First-principles data

1. BSe (space group P-3m1, trigonal), two-dimensional crystal, 1-layer: EV93 CBM depth below vacuum 2.16 eV
2. Mg2Cd3S4Se (space group Imm2), (100) surface, 8.2 Å film: PBEsol CBM depth below vacuum 4.08 eV